| crystal | symmetry | system | method | average DOS within approximately ±0.2 eV of the Fermi level [states/eV per atom] | elastic strain energy [meV/atom] | avg. in-plane stress (+ = tension) [GPa] |
|---|---|---|---|---|---|---|
| Ba2CuO3 | Immm | +1.2% (001) biaxial strain | r2SCAN | 0.116 | 1.992 | 1.753 |